Computed values

Within r2SCAN, the (101) facet of tetragonal NbMo₄Cr (P4/mmm, no. 123) (11.8 Å film) is found to have an E_surf of 3.21 J/m².

Within r2SCAN, the (311) surface of Pd3In (Pm-3m) (6.0 Å film) is found to have an E_surf of 1.48 J/m².